formula	method	shortest interatomic distance to Al at the equilibrium adsorption site (lowest in energy) [angstrom]	perpendicular height over the clean surface's highest atom, in the most favorable site [angstrom]	absolute Hirshfeld spin moment of the adatom at its most stable site [μ_B]	relative energy of the hcp site with respect to the fcc site [eV]
Au_1 on Al(111)	r²SCAN+rVV10	2.49	1.81	0.00	0.040